Relaxed structures from a DFT study of the reaction Y-O-H* + SiCl4 → Y-O-SiCl3* + HCl (next cycle's ligand exchange; following O-H* + YCp3 → O-Y(C5H5)2* + CpH and then O-Y(C5H5)2* + H2O → O-Y(C5H5)(OH)* + CpH and then O-Y(C5H5)(OH)* + H2O → O-Y(OH)2* + CpH; the grafted Y is bonded to three O and one OH of the surface) on α-cristobalite SiO2(101) with 4.9 single silanols per nm²

They can include metastable forms, forms that only their symmetry keeps from distorting, and reference structures, such as a clean host or a free molecule. Many lattices were held, and may come from another functional. Learned potentials proposed many of the starting structures, and made any amorphous part.

A slab (4 Cl, 17 H, 66 O, 33 Si and 1 Y atoms), relaxed in r2SCAN+rVV10 with the first 40 atoms held:
121
Lattice="12.8567 0 0 -2.0524 12.6918 0 0 0 27.5" pbc="T T F"
H 7.08 2.814 6
H 3.353 5.987 6
H -0.375 9.16 6
H 8.755 12.333 6
H 1.73 0.184 6.474
H 10.859 3.357 6.474
H 7.132 6.53 6.474
H 3.405 9.703 6.474
O 5.86 1.102 7.332
O 2.133 4.275 7.332
O 11.262 7.448 7.332
O 7.535 10.621 7.332
Si 6.589 2.542 7.355
Si 2.862 5.715 7.355
Si -0.866 8.888 7.355
Si 8.264 12.061 7.355
Si 2.254 0.294 7.843
O 9.266 0.518 7.774
Si 11.383 3.467 7.843
O 5.539 3.691 7.774
Si 7.656 6.64 7.843
O 1.812 6.864 7.774
Si 3.929 9.813 7.843
O 10.942 10.037 7.774
O 0 2.816 7.898
O 9.129 5.989 7.898
O 5.402 9.162 7.898
O 1.675 12.335 7.898
Si 5.232 0.017 8.345
O 2.383 1.84 8.29
Si 1.505 3.19 8.345
O 11.512 5.013 8.29
Si 10.634 6.363 8.345
O 7.785 8.186 8.29
Si 6.907 9.536 8.345
O 4.058 11.358 8.29
O 7.806 2.577 8.414
O 4.078 5.75 8.414
O 0.351 8.923 8.414
O 9.48 12.096 8.414
Si 9.107 1.723 8.844
Si 5.38 4.894 8.848
O 10.409 2.676 8.866
O 6.679 5.853 8.862
Si 1.649 8.063 8.857
O 2.952 9.02 8.864
Si 10.778 11.236 8.855
O -0.774 12.191 8.865
O 5.293 0.62 9.841
O 1.537 3.792 9.848
O 10.657 7.015 9.817
O 6.874 10.19 9.829
O 8.912 1.151 10.342
O 5.209 4.296 10.332
O 1.45 7.478 10.348
O 10.556 10.661 10.347
Si 4.491 0.424 11.217
O 0.02 2.164 11.246
O 9.146 5.386 11.215
O 1.652 11.711 11.226
Si 0.863 3.552 11.295
Si 9.966 6.784 11.251
O 5.405 8.575 11.287
Si 6.222 9.965 11.287
O 3.558 1.703 11.471
O -0.128 4.789 11.614
O 8.963 8.006 11.574
O 5.221 11.196 11.665
Si 9.384 1.416 11.865
Si 5.655 4.556 11.867
Si 1.911 7.715 11.887
Si 11.04 10.857 11.884
O 3.375 7.085 12.14
O -0.359 10.22 12.102
O 10.817 0.746 12.156
O 9.526 2.98 12.216
O 7.121 3.936 12.162
O 5.781 6.131 12.185
O 2.026 9.285 12.227
O -1.701 12.428 12.253
Si 12.374 1.109 12.375
Si 8.666 4.343 12.365
O 11.122 6.764 12.381
Si 4.916 7.481 12.394
O 7.399 9.983 12.393
Si 1.175 10.653 12.398
O 5.597 0.419 12.454
O 1.975 3.495 12.475
Si -0.4 5.921 12.743
Si 8.713 9.102 12.744
Si 4.985 12.368 12.735
O 8.261 0.709 12.805
Si 3.377 2.709 12.757
O 4.578 3.804 12.797
O 0.851 6.939 12.838
O 9.979 10.102 12.847
O 8.915 5.019 13.827
O 1.429 11.327 13.82
O -0.264 1.773 13.852
O 5.114 8.075 13.885
O 3.378 1.842 14.095
O 8.357 8.355 14.142
H 0.628 1.662 14.201
H 9.828 4.988 14.152
O -0.766 5.201 14.162
H 6.019 8.187 14.206
O 4.606 11.855 14.246
H -0.38 4.333 14.326
H 8.698 7.463 14.28
Y 4.524 0.137 14.787
H 5.282 11.806 14.971
H 2.697 1.563 16.018
Cl 6.364 2.093 16.125
O 3.001 0.757 16.468
Cl 6.213 12.27 16.652
O 3.482 12.058 16.972
H 3.375 1.036 17.337
Si 6.557 0.589 17.593
H 2.763 11.877 17.593
Cl 4.784 1.285 18.819
Cl 7.743 1.029 19.218

A slab (4 Cl, 17 H, 66 O, 33 Si and 1 Y atoms), relaxed in r2SCAN+rVV10 with the first 40 atoms held:
121
Lattice="12.8567 0 0 -2.0524 12.6918 0 0 0 27.5" pbc="T T F"
H 7.08 2.814 6
H 3.353 5.987 6
H -0.375 9.16 6
H 8.755 12.333 6
H 1.73 0.184 6.474
H 10.859 3.357 6.474
H 7.132 6.53 6.474
H 3.405 9.703 6.474
O 5.86 1.102 7.332
O 2.133 4.275 7.332
O 11.262 7.448 7.332
O 7.535 10.621 7.332
Si 6.589 2.542 7.355
Si 2.862 5.715 7.355
Si -0.866 8.888 7.355
Si 8.264 12.061 7.355
Si 2.254 0.294 7.843
O 9.266 0.518 7.774
Si 11.383 3.467 7.843
O 5.539 3.691 7.774
Si 7.656 6.64 7.843
O 1.812 6.864 7.774
Si 3.929 9.813 7.843
O 10.942 10.037 7.774
O 0 2.816 7.898
O 9.129 5.989 7.898
O 5.402 9.162 7.898
O 1.675 12.335 7.898
Si 5.232 0.017 8.345
O 2.383 1.84 8.29
Si 1.505 3.19 8.345
O 11.512 5.013 8.29
Si 10.634 6.363 8.345
O 7.785 8.186 8.29
Si 6.907 9.536 8.345
O 4.058 11.358 8.29
O 7.806 2.577 8.414
O 4.078 5.75 8.414
O 0.351 8.923 8.414
O 9.48 12.096 8.414
Si 9.108 1.722 8.845
Si 5.38 4.894 8.849
O 10.408 2.677 8.866
O 6.68 5.852 8.863
Si 1.65 8.065 8.856
O 2.954 9.019 8.864
Si 10.777 11.236 8.853
O -0.774 12.189 8.866
O 5.303 0.632 9.832
O 10.659 7.01 9.821
O 6.878 10.19 9.829
O 1.531 3.782 9.852
O 8.922 1.14 10.341
O 5.2 4.311 10.339
O 10.534 10.655 10.339
O 1.457 7.486 10.352
Si 4.513 0.426 11.217
O 9.179 5.35 11.216
O 1.686 11.703 11.196
O 0.028 2.156 11.279
Si 0.878 3.54 11.311
Si 9.98 6.758 11.256
O 5.443 8.527 11.262
Si 6.237 9.933 11.285
O 3.56 1.69 11.466
O -0.106 4.786 11.632
O 8.96 7.964 11.591
O 5.21 11.128 11.699
Si 9.396 1.379 11.869
Si 5.65 4.535 11.876
Si 1.919 7.726 11.888
Si 11.047 10.84 11.865
O -0.346 10.201 12.033
O 7.127 3.927 12.141
O 10.834 0.723 12.163
O 9.519 2.942 12.239
O 5.774 6.104 12.242
O 3.384 7.099 12.15
O 2.039 9.292 12.245
O -1.689 12.404 12.252
O 5.635 0.43 12.427
Si 12.392 1.088 12.4
Si 8.674 4.314 12.363
O 11.135 6.752 12.386
Si 4.93 7.471 12.392
O 7.415 9.957 12.392
Si 1.175 10.665 12.364
O 1.995 3.487 12.483
Si 8.73 9.079 12.744
Si 4.978 12.338 12.728
O 8.284 0.641 12.796
Si 3.379 2.668 12.777
O 4.59 3.763 12.805
Si -0.381 5.92 12.754
O 0.863 6.95 12.845
O 10.004 10.067 12.837
O 8.918 4.993 13.827
O 1.378 11.339 13.787
O -0.259 1.72 13.888
O 5.152 8.128 13.864
O 3.369 1.786 14.095
H 9.833 4.96 14.147
O -0.747 5.226 14.184
H 6.063 8.121 14.192
O 8.37 8.352 14.158
H 0.619 1.611 14.275
H 8.737 7.474 14.312
O 4.581 11.856 14.256
H -0.287 4.412 14.415
H 4.96 11.09 14.7
Y 4.43 0.119 14.924
Cl 6.466 2.596 15.062
H 2.175 10.094 15.387
O 2.737 10.584 16.007
Cl 9.033 0.892 16.266
Si 7.202 1.606 16.691
O 6.185 0.362 16.922
H 2.271 10.577 16.853
Cl 3.284 0.392 17.256
H 5.356 0.48 17.457
Cl 7.262 2.854 18.271

A slab (4 Cl, 17 H, 66 O, 33 Si and 1 Y atoms), relaxed in r2SCAN+rVV10 with the first 40 atoms held:
121
Lattice="12.8567 0 0 -2.0524 12.6918 0 0 0 27.5" pbc="T T F"
H 7.08 2.814 6
H 3.353 5.987 6
H -0.375 9.16 6
H 8.755 12.333 6
H 1.73 0.184 6.474
H 10.859 3.357 6.474
H 7.132 6.53 6.474
H 3.405 9.703 6.474
O 5.86 1.102 7.332
O 2.133 4.275 7.332
O 11.262 7.448 7.332
O 7.535 10.621 7.332
Si 6.589 2.542 7.355
Si 2.862 5.715 7.355
Si -0.866 8.888 7.355
Si 8.264 12.061 7.355
Si 2.254 0.294 7.843
O 9.266 0.518 7.774
Si 11.383 3.467 7.843
O 5.539 3.691 7.774
Si 7.656 6.64 7.843
O 1.812 6.864 7.774
Si 3.929 9.813 7.843
O 10.942 10.037 7.774
O 0 2.816 7.898
O 9.129 5.989 7.898
O 5.402 9.162 7.898
O 1.675 12.335 7.898
Si 5.232 0.017 8.345
O 2.383 1.84 8.29
Si 1.505 3.19 8.345
O 11.512 5.013 8.29
Si 10.634 6.363 8.345
O 7.785 8.186 8.29
Si 6.907 9.536 8.345
O 4.058 11.358 8.29
O 7.806 2.577 8.414
O 4.078 5.75 8.414
O 0.351 8.923 8.414
O 9.48 12.096 8.414
Si 9.108 1.722 8.845
Si 5.38 4.894 8.848
O 10.409 2.677 8.867
O 6.68 5.852 8.864
Si 1.65 8.065 8.856
O 2.954 9.019 8.865
Si 10.776 11.236 8.853
O -0.774 12.189 8.867
O 5.303 0.633 9.832
O 10.661 7.01 9.82
O 6.878 10.189 9.83
O 1.531 3.781 9.853
O 8.919 1.143 10.343
O 5.2 4.311 10.338
O 10.532 10.655 10.338
O 1.455 7.485 10.35
Si 4.516 0.422 11.217
O 9.189 5.339 11.21
O 1.692 11.697 11.194
O 0.037 2.149 11.282
Si 0.883 3.535 11.313
Si 9.983 6.752 11.254
O 5.446 8.524 11.261
Si 6.239 9.93 11.287
O 3.561 1.684 11.471
O -0.106 4.777 11.637
O 8.958 7.953 11.591
O 5.213 11.123 11.705
Si 9.398 1.376 11.87
Si 5.653 4.533 11.875
Si 1.92 7.722 11.887
Si 11.048 10.833 11.865
O -0.344 10.194 12.024
O 7.132 3.926 12.136
O 3.385 7.093 12.144
O 10.838 0.719 12.155
O 9.522 2.937 12.248
O 5.777 6.101 12.242
O 2.042 9.287 12.246
O -1.688 12.396 12.257
O 5.639 0.427 12.426
Si 12.395 1.081 12.401
Si 8.679 4.311 12.36
O 11.138 6.748 12.385
Si 4.93 7.467 12.39
O 7.419 9.951 12.392
Si 1.176 10.66 12.36
O 2.002 3.486 12.484
Si 8.732 9.069 12.745
Si 4.98 12.334 12.732
O 8.29 0.635 12.799
Si 3.384 2.665 12.779
O 4.597 3.759 12.806
Si -0.379 5.916 12.755
O 0.866 6.944 12.844
O 10.008 10.055 12.837
O 8.919 5 13.821
O 1.372 11.334 13.783
O -0.26 1.712 13.889
O 5.149 8.124 13.863
O 3.377 1.787 14.1
H 9.834 4.968 14.143
O -0.744 5.226 14.187
H 6.059 8.119 14.191
O 8.373 8.34 14.157
H 0.611 1.589 14.286
H 8.721 7.451 14.295
O 4.582 11.856 14.262
H -0.285 4.411 14.417
H 4.963 11.09 14.704
Y 4.419 0.11 14.927
Cl 6.499 2.601 15.062
H 2.18 10.073 15.392
O 2.733 10.574 16.011
Cl 9.009 0.869 16.345
Si 7.176 1.61 16.714
O 6.136 0.378 16.919
H 2.263 10.566 16.855
Cl 3.241 0.363 17.248
H 5.309 0.492 17.458
Cl 7.203 2.857 18.294

A slab (4 Cl, 17 H, 66 O, 33 Si and 1 Y atoms), relaxed in r2SCAN+rVV10 with the first 40 atoms held:
121
Lattice="12.8567 0 0 -2.0524 12.6918 0 0 0 27.5" pbc="T T F"
H 7.08 2.814 6
H 3.353 5.987 6
H -0.375 9.16 6
H 8.755 12.333 6
H 1.73 0.184 6.474
H 10.859 3.357 6.474
H 7.132 6.53 6.474
H 3.405 9.703 6.474
O 5.86 1.102 7.332
O 2.133 4.275 7.332
O 11.262 7.448 7.332
O 7.535 10.621 7.332
Si 6.589 2.542 7.355
Si 2.862 5.715 7.355
Si -0.866 8.888 7.355
Si 8.264 12.061 7.355
Si 2.254 0.294 7.843
O 9.266 0.518 7.774
Si 11.383 3.467 7.843
O 5.539 3.691 7.774
Si 7.656 6.64 7.843
O 1.812 6.864 7.774
Si 3.929 9.813 7.843
O 10.942 10.037 7.774
O 0 2.816 7.898
O 9.129 5.989 7.898
O 5.402 9.162 7.898
O 1.675 12.335 7.898
Si 5.232 0.017 8.345
O 2.383 1.84 8.29
Si 1.505 3.19 8.345
O 11.512 5.013 8.29
Si 10.634 6.363 8.345
O 7.785 8.186 8.29
Si 6.907 9.536 8.345
O 4.058 11.358 8.29
O 7.806 2.577 8.414
O 4.078 5.75 8.414
O 0.351 8.923 8.414
O 9.48 12.096 8.414
Si 9.109 1.723 8.845
Si 5.38 4.894 8.847
O 10.409 2.678 8.866
O 6.679 5.853 8.863
Si 1.649 8.063 8.855
O 2.952 9.02 8.864
Si 10.778 11.236 8.854
O -0.775 12.191 8.866
O 5.291 0.626 9.84
O 1.526 3.792 9.848
O 10.658 7.017 9.817
O 6.873 10.189 9.83
O 8.929 1.149 10.345
O 5.207 4.295 10.331
O 1.453 7.464 10.34
O 10.548 10.656 10.343
Si 4.492 0.422 11.22
O 9.162 5.37 11.206
Si 9.969 6.774 11.249
O 1.652 11.71 11.206
O 0.031 2.162 11.275
Si 0.863 3.557 11.301
O 5.414 8.561 11.281
Si 6.225 9.955 11.289
O 3.561 1.7 11.493
O -0.133 4.792 11.621
O 8.954 7.987 11.576
O 5.217 11.174 11.684
Si 9.4 1.404 11.871
Si 5.658 4.549 11.864
Si 1.919 7.712 11.876
Si 11.047 10.844 11.874
O 7.127 3.93 12.15
O 3.38 7.077 12.136
O -0.352 10.201 12.076
O 10.834 0.744 12.181
O 9.527 2.968 12.231
O 5.79 6.123 12.187
O 2.042 9.283 12.196
O -1.691 12.412 12.252
Si 12.396 1.099 12.402
Si 8.672 4.335 12.36
O 11.122 6.767 12.382
Si 4.921 7.47 12.389
O 7.406 9.973 12.394
Si 1.183 10.646 12.376
O 5.599 0.401 12.456
O 1.986 3.524 12.469
Si -0.396 5.93 12.745
Si 8.72 9.09 12.741
Si 4.984 12.36 12.739
O 8.277 0.68 12.799
Si 3.371 2.719 12.772
O 4.587 3.8 12.801
O 0.856 6.947 12.833
O 9.991 10.084 12.842
O 8.916 5.027 13.817
O 1.424 11.304 13.8
O -0.234 1.733 13.886
O 5.129 8.07 13.88
O 3.337 1.87 14.117
H 9.827 4.985 14.148
O 8.372 8.349 14.148
H 0.663 1.663 14.239
O -0.764 5.235 14.174
H 6.039 8.131 14.199
H 8.696 7.447 14.268
O 4.621 11.865 14.271
H -0.3 4.424 14.409
Y 4.439 0.196 14.809
H 5.328 11.722 14.914
Cl 6.658 2.52 15.2
H 0.281 11.42 15.935
O 0.703 12.213 16.29
Cl 8.542 0.273 16.727
O 5.522 0.363 16.799
Si 6.786 1.322 16.875
H 0.853 12.082 17.251
H 2.799 12.553 18.039
Cl 6.875 2.472 18.526
Cl 2.006 12.076 19.052

A slab (4 Cl, 17 H, 66 O, 33 Si and 1 Y atoms), relaxed in r2SCAN+rVV10 with the first 40 atoms held:
121
Lattice="12.8567 0 0 -2.0524 12.6918 0 0 0 27.5" pbc="T T F"
H 7.08 2.814 6
H 3.353 5.987 6
H -0.375 9.16 6
H 8.755 12.333 6
H 1.73 0.184 6.474
H 10.859 3.357 6.474
H 7.132 6.53 6.474
H 3.405 9.703 6.474
O 5.86 1.102 7.332
O 2.133 4.275 7.332
O 11.262 7.448 7.332
O 7.535 10.621 7.332
Si 6.589 2.542 7.355
Si 2.862 5.715 7.355
Si -0.866 8.888 7.355
Si 8.264 12.061 7.355
Si 2.254 0.294 7.843
O 9.266 0.518 7.774
Si 11.383 3.467 7.843
O 5.539 3.691 7.774
Si 7.656 6.64 7.843
O 1.812 6.864 7.774
Si 3.929 9.813 7.843
O 10.942 10.037 7.774
O 0 2.816 7.898
O 9.129 5.989 7.898
O 5.402 9.162 7.898
O 1.675 12.335 7.898
Si 5.232 0.017 8.345
O 2.383 1.84 8.29
Si 1.505 3.19 8.345
O 11.512 5.013 8.29
Si 10.634 6.363 8.345
O 7.785 8.186 8.29
Si 6.907 9.536 8.345
O 4.058 11.358 8.29
O 7.806 2.577 8.414
O 4.078 5.75 8.414
O 0.351 8.923 8.414
O 9.48 12.096 8.414
Si 9.109 1.723 8.845
Si 5.38 4.894 8.847
O 10.409 2.678 8.867
O 6.679 5.853 8.863
Si 1.649 8.063 8.855
O 2.952 9.021 8.865
Si 10.778 11.236 8.853
O -0.775 12.191 8.866
O 5.289 0.626 9.841
O 1.526 3.791 9.848
O 10.657 7.015 9.818
O 6.873 10.188 9.831
O 8.93 1.148 10.346
O 5.208 4.296 10.332
O 1.455 7.463 10.341
O 10.548 10.656 10.343
Si 4.49 0.423 11.22
O 9.16 5.369 11.21
O 1.65 11.71 11.207
O 0.03 2.162 11.276
Si 0.862 3.557 11.301
Si 9.969 6.773 11.251
O 5.411 8.561 11.282
Si 6.223 9.955 11.289
O 3.559 1.701 11.495
O -0.134 4.792 11.621
O 8.954 7.986 11.578
O 5.215 11.173 11.683
Si 9.399 1.403 11.872
Si 5.657 4.55 11.866
Si 1.918 7.711 11.877
Si 11.046 10.845 11.874
O 3.379 7.077 12.142
O -0.353 10.201 12.077
O 10.833 0.745 12.187
O 9.524 2.967 12.234
O 7.125 3.931 12.156
O 5.79 6.124 12.188
O 2.041 9.282 12.195
O -1.692 12.412 12.253
Si 12.395 1.1 12.404
Si 8.671 4.334 12.363
O 11.121 6.765 12.385
Si 4.92 7.471 12.391
O 7.403 9.972 12.396
Si 1.182 10.645 12.376
O 5.598 0.402 12.455
O 1.984 3.525 12.47
Si -0.397 5.928 12.747
Si 8.718 9.09 12.741
Si 4.981 12.36 12.738
O 8.276 0.678 12.8
Si 3.37 2.721 12.773
O 4.585 3.803 12.801
O 0.854 6.947 12.834
O 9.988 10.085 12.841
O 8.917 5.025 13.821
O 1.424 11.3 13.801
O -0.231 1.735 13.887
O 5.13 8.071 13.882
O 3.337 1.875 14.119
H 9.829 4.986 14.148
O 8.372 8.349 14.149
H 0.668 1.668 14.235
O -0.763 5.23 14.175
H 6.041 8.142 14.196
H 8.693 7.446 14.265
O 4.617 11.863 14.269
H -0.306 4.412 14.401
Y 4.434 0.197 14.808
H 5.325 11.717 14.912
Cl 6.672 2.513 15.207
H 0.272 11.424 15.928
O 0.677 12.231 16.271
Cl 8.527 0.239 16.724
O 5.505 0.367 16.8
Si 6.782 1.308 16.877
H 0.81 12.126 17.238
H 2.738 12.616 18.054
Cl 6.886 2.449 18.534
Cl 1.914 12.196 19.062

A slab (4 Cl, 17 H, 66 O, 33 Si and 1 Y atoms), relaxed in r2SCAN+rVV10 with the first 40 atoms held:
121
Lattice="12.8567 0 0 -2.0524 12.6918 0 0 0 27.5" pbc="T T F"
H 7.08 2.814 6
H 3.353 5.987 6
H -0.375 9.16 6
H 8.755 12.333 6
H 1.73 0.184 6.474
H 10.859 3.357 6.474
H 7.132 6.53 6.474
H 3.405 9.703 6.474
O 5.86 1.102 7.332
O 2.133 4.275 7.332
O 11.262 7.448 7.332
O 7.535 10.621 7.332
Si 6.589 2.542 7.355
Si 2.862 5.715 7.355
Si -0.866 8.888 7.355
Si 8.264 12.061 7.355
Si 2.254 0.294 7.843
O 9.266 0.518 7.774
Si 11.383 3.467 7.843
O 5.539 3.691 7.774
Si 7.656 6.64 7.843
O 1.812 6.864 7.774
Si 3.929 9.813 7.843
O 10.942 10.037 7.774
O 0 2.816 7.898
O 9.129 5.989 7.898
O 5.402 9.162 7.898
O 1.675 12.335 7.898
Si 5.232 0.017 8.345
O 2.383 1.84 8.29
Si 1.505 3.19 8.345
O 11.512 5.013 8.29
Si 10.634 6.363 8.345
O 7.785 8.186 8.29
Si 6.907 9.536 8.345
O 4.058 11.358 8.29
O 7.806 2.577 8.414
O 4.078 5.75 8.414
O 0.351 8.923 8.414
O 9.48 12.096 8.414
Si 9.107 1.723 8.843
Si 5.38 4.895 8.847
O 10.409 2.676 8.867
O 6.679 5.853 8.863
Si 1.649 8.063 8.856
O 2.952 9.02 8.865
Si 10.778 11.236 8.855
O -0.774 12.191 8.866
O 5.295 0.623 9.84
O 10.659 7.015 9.818
O 6.875 10.189 9.83
O 1.54 3.783 9.853
O 8.908 1.149 10.34
O 5.208 4.299 10.332
O 1.449 7.473 10.345
O 10.549 10.663 10.347
Si 4.498 0.415 11.218
O 9.166 5.371 11.214
O 1.663 11.699 11.214
O 0.031 2.153 11.261
Si 0.877 3.539 11.306
Si 9.977 6.774 11.253
O 5.417 8.564 11.286
Si 6.23 9.957 11.29
O 3.561 1.689 11.485
O -0.115 4.777 11.625
O 8.966 7.988 11.583
O 5.228 11.182 11.679
Si 9.39 1.405 11.861
Si 5.664 4.552 11.864
Si 1.918 7.707 11.882
Si 11.044 10.845 11.881
O 10.823 0.729 12.139
O 7.131 3.927 12.141
O 3.383 7.074 12.127
O -0.353 10.204 12.077
O 9.537 2.967 12.221
O 5.792 6.125 12.195
O 2.036 9.276 12.221
O -1.694 12.413 12.266
Si 12.377 1.093 12.381
Si 8.675 4.33 12.361
O 11.135 6.756 12.38
Si 4.921 7.473 12.393
O 7.41 9.973 12.393
Si 1.178 10.641 12.381
O 5.604 0.407 12.452
O 1.99 3.483 12.486
Si -0.388 5.913 12.748
Si 8.721 9.089 12.748
Si 4.991 12.361 12.741
O 8.27 0.699 12.805
Si 3.394 2.7 12.77
O 4.591 3.799 12.795
O 0.862 6.933 12.839
O 9.991 10.084 12.847
O 8.912 5.005 13.826
O 1.416 11.316 13.805
O -0.281 1.751 13.863
O 5.103 8.075 13.884
O 3.419 1.842 14.114
H 9.823 4.976 14.154
O -0.752 5.202 14.17
H 6.004 8.183 14.216
O 8.364 8.348 14.151
H 0.576 1.572 14.265
H -0.361 4.337 14.338
H 8.695 7.452 14.284
O 4.603 11.868 14.255
Y 4.51 0.104 14.796
H 5.262 11.754 14.989
H 2.694 1.55 16.079
O 2.944 0.686 16.442
Cl 6.281 1.845 16.553
Cl 6.079 11.987 16.761
O 3.315 11.72 16.922
H 3.259 0.826 17.368
H 2.555 11.457 17.461
Si 6.357 0.12 17.775
Cl 4.524 0.728 18.966
Cl 7.4 0.112 19.546

A slab (4 Cl, 17 H, 66 O, 33 Si and 1 Y atoms), relaxed in r2SCAN+rVV10 with the first 40 atoms held:
121
Lattice="12.8567 0 0 -2.0524 12.6918 0 0 0 27.5" pbc="T T F"
H 7.08 2.814 6
H 3.353 5.987 6
H -0.375 9.16 6
H 8.755 12.333 6
H 1.73 0.184 6.474
H 10.859 3.357 6.474
H 7.132 6.53 6.474
H 3.405 9.703 6.474
O 5.86 1.102 7.332
O 2.133 4.275 7.332
O 11.262 7.448 7.332
O 7.535 10.621 7.332
Si 6.589 2.542 7.355
Si 2.862 5.715 7.355
Si -0.866 8.888 7.355
Si 8.264 12.061 7.355
Si 2.254 0.294 7.843
O 9.266 0.518 7.774
Si 11.383 3.467 7.843
O 5.539 3.691 7.774
Si 7.656 6.64 7.843
O 1.812 6.864 7.774
Si 3.929 9.813 7.843
O 10.942 10.037 7.774
O 0 2.816 7.898
O 9.129 5.989 7.898
O 5.402 9.162 7.898
O 1.675 12.335 7.898
Si 5.232 0.017 8.345
O 2.383 1.84 8.29
Si 1.505 3.19 8.345
O 11.512 5.013 8.29
Si 10.634 6.363 8.345
O 7.785 8.186 8.29
Si 6.907 9.536 8.345
O 4.058 11.358 8.29
O 7.806 2.577 8.414
O 4.078 5.75 8.414
O 0.351 8.923 8.414
O 9.48 12.096 8.414
Si 9.109 1.724 8.845
Si 5.379 4.894 8.847
O 10.41 2.678 8.866
O 6.679 5.851 8.864
Si 1.65 8.064 8.858
O 2.953 9.021 8.864
Si 10.779 11.236 8.856
O -0.774 12.193 8.866
O 5.282 0.617 9.845
O 1.528 3.803 9.842
O 10.652 7.011 9.82
O 6.885 10.182 9.83
O 8.924 1.16 10.349
O 5.194 4.291 10.329
O 1.454 7.486 10.353
O 10.565 10.662 10.351
Si 4.483 0.423 11.223
O 0.012 2.172 11.242
O 9.133 5.388 11.219
O 1.639 11.714 11.245
Si 0.845 3.567 11.283
Si 9.956 6.784 11.252
O 5.391 8.573 11.281
Si 6.214 9.961 11.278
O 3.553 1.705 11.485
O -0.153 4.799 11.6
O 8.954 8.011 11.567
O 5.215 11.202 11.621
Si 9.384 1.424 11.877
Si 5.64 4.551 11.863
Si 1.901 7.723 11.897
Si 11.034 10.865 11.892
O 7.105 3.93 12.15
O -0.369 10.232 12.139
O 10.818 0.767 12.191
O 9.511 2.988 12.24
O 5.767 6.127 12.175
O 3.364 7.096 12.165
O 2.012 9.291 12.247
O -1.709 12.437 12.253
Si 12.379 1.125 12.385
Si 8.645 4.349 12.37
O 11.107 6.769 12.387
Si 4.911 7.48 12.394
O 7.379 9.979 12.399
Si 1.169 10.663 12.429
O 5.598 0.413 12.456
O 1.962 3.526 12.457
Si -0.415 5.921 12.743
Si 8.702 9.104 12.739
Si 4.987 12.354 12.713
O 8.262 0.694 12.799
Si 3.349 2.724 12.757
O 4.565 3.803 12.802
O 0.835 6.941 12.837
O 9.96 10.112 12.845
O 8.87 5.044 13.827
O 1.439 11.34 13.846
O -0.224 1.797 13.853
O 5.149 8.07 13.883
O 3.296 1.872 14.103
O 8.351 8.347 14.137
H 0.694 1.741 14.15
H 9.758 4.958 14.204
O -0.761 5.19 14.16
H 6.068 8.145 14.178
O 4.625 11.788 14.208
H -0.419 4.298 14.29
H 8.692 7.452 14.262
Y 4.525 0.211 14.768
H 5.31 11.674 14.893
Cl 6.396 2.22 15.456
H 2.818 1.753 16.186
O 3.149 0.934 16.587
O 3.729 12.648 16.728
Cl 6.43 12.13 16.762
Si 7.145 1.049 17.115
H 3.736 11.882 17.315
H 3.601 1.169 17.407
Cl 8.725 2.44 17.383
Cl 6.37 1.316 19.034

A slab (4 Cl, 17 H, 66 O, 33 Si and 1 Y atoms), relaxed in r2SCAN+rVV10 with the first 40 atoms held:
121
Lattice="12.8567 0 0 -2.0524 12.6918 0 0 0 27.5" pbc="T T F"
H 7.08 2.814 6
H 3.353 5.987 6
H -0.375 9.16 6
H 8.755 12.333 6
H 1.73 0.184 6.474
H 10.859 3.357 6.474
H 7.132 6.53 6.474
H 3.405 9.703 6.474
O 5.86 1.102 7.332
O 2.133 4.275 7.332
O 11.262 7.448 7.332
O 7.535 10.621 7.332
Si 6.589 2.542 7.355
Si 2.862 5.715 7.355
Si -0.866 8.888 7.355
Si 8.264 12.061 7.355
Si 2.254 0.294 7.843
O 9.266 0.518 7.774
Si 11.383 3.467 7.843
O 5.539 3.691 7.774
Si 7.656 6.64 7.843
O 1.812 6.864 7.774
Si 3.929 9.813 7.843
O 10.942 10.037 7.774
O 0 2.816 7.898
O 9.129 5.989 7.898
O 5.402 9.162 7.898
O 1.675 12.335 7.898
Si 5.232 0.017 8.345
O 2.383 1.84 8.29
Si 1.505 3.19 8.345
O 11.512 5.013 8.29
Si 10.634 6.363 8.345
O 7.785 8.186 8.29
Si 6.907 9.536 8.345
O 4.058 11.358 8.29
O 7.806 2.577 8.414
O 4.078 5.75 8.414
O 0.351 8.923 8.414
O 9.48 12.096 8.414
Si 9.109 1.723 8.846
Si 5.379 4.894 8.845
O 10.409 2.677 8.867
O 6.679 5.852 8.863
Si 1.649 8.063 8.856
O 2.953 9.02 8.864
Si 10.778 11.235 8.854
O -0.775 12.191 8.866
O 5.279 0.631 9.839
O 1.539 3.793 9.847
O 10.665 7.02 9.816
O 6.878 10.186 9.831
O 5.197 4.292 10.326
O 1.456 7.464 10.343
O 10.544 10.657 10.343
O 8.928 1.156 10.351
Si 4.495 0.418 11.227
O 9.169 5.363 11.185
Si 9.975 6.769 11.245
O 1.665 11.701 11.216
O 0.047 2.152 11.261
Si 0.879 3.548 11.299
O 5.408 8.568 11.287
Si 6.228 9.957 11.289
O 3.557 1.688 11.519
O -0.131 4.775 11.614
O 8.957 7.976 11.579
O 5.231 11.185 11.676
Si 9.401 1.409 11.876
Si 5.655 4.549 11.854
Si 1.917 7.706 11.881
Si 11.049 10.838 11.875
O 7.127 3.928 12.126
O 3.38 7.073 12.144
O -0.35 10.196 12.063
O 10.839 0.756 12.184
O 9.527 2.973 12.246
O 5.793 6.124 12.173
O 2.037 9.274 12.21
Si 8.667 4.34 12.341
O -1.694 12.406 12.256
O 5.617 0.414 12.445
Si 12.404 1.099 12.392
O 11.123 6.748 12.382
Si 4.921 7.469 12.388
O 7.408 9.967 12.395
Si 1.181 10.642 12.387
O 1.993 3.518 12.474
Si -0.394 5.909 12.74
Si 8.722 9.083 12.74
Si 4.989 12.364 12.737
O 8.287 0.684 12.815
Si 3.381 2.714 12.795
O 4.597 3.801 12.803
O 0.855 6.929 12.832
O 9.992 10.075 12.841
O 8.897 5.053 13.793
O 1.412 11.3 13.809
O -0.209 1.751 13.87
O 5.141 8.052 13.885
H 9.807 5.015 14.125
O 8.37 8.337 14.146
H 0.698 1.667 14.194
O 3.362 1.902 14.157
O -0.754 5.191 14.163
H 8.676 7.426 14.245
H 6.058 8.139 14.179
H -0.361 4.323 14.317
O 4.615 11.854 14.257
Y 4.431 0.139 14.856
H 5.293 11.779 14.939
Cl 6.589 2.525 15.199
Cl 8.657 0.266 16.592
O 2.785 0.452 16.606
H 2.504 1.369 16.683
Cl 9.343 3.449 16.72
Si 7.826 2.117 16.765
O 3.204 12.585 16.816
H 3.556 0.319 17.21
H 3.714 12.003 17.378
Cl 6.85 2.294 18.515
